DFT results

| compound | space group | system | method | remark | result | lab value |
|---|---|---|---|---|---|---|
| HfTaSe2Te2 | - | 2D sheet, +4% uniaxial strain along a shortest lattice vector, other dimensions held | DFT (PBE) | - | D(E) averaged from about 0.2 eV below to about 0.2 eV above E_F 0.480 states/eV per atom | - |
| InBNP | P3m1 | - | rev-vdW-DF2 | without LO-TO splitting | top zone-centre optical mode 980 cm-1 | - |
| rock-salt lanthanum monosulfide | - | - | DFT-LDA | - | compression modulus 96 GPa | bulk modulus 83 GPa (fcc) |
| ordered Cd0.5Zn0.5O | Cmmm, no. 65 | - | DFT (r2SCAN) | - | mass per unit volume 5.930 g/cm3; average nearest-neighbor distance 2.024 Å; lattice constant a 7.907 Å; lattice constant b 8.748 Å; length of lattice vector c 3.397 Å; mean distance between the cadmium site and the 4 closest atoms 2.202 Å | - |